hafnium titanium niobium nitride (HfTiNbN3) (I4mm, no. 107) was studied in DFT-PBEsol, where its volume equals 10.5 Å³ per atom. Within MACE-MPA-0 (machine-learned potential), strontium zinc germanide (SrZn2Ge2) (I4/mmm, no. 139) (at 0.5 GPa) is found to have a volume of 20.7 Å³ per atom.